DFT results

When CoIn2Cu2 (space group Fmmm) is calculated with TM, the magnetization M is 0.3 μB per atom.
When the (110) surface plane of Pt$_{5}$NiCu$_{4}$ (space group P4/mmm) (film 7.7 angstroms in thickness) is calculated with HSE, the magnetization M is 0.2 μB per atom.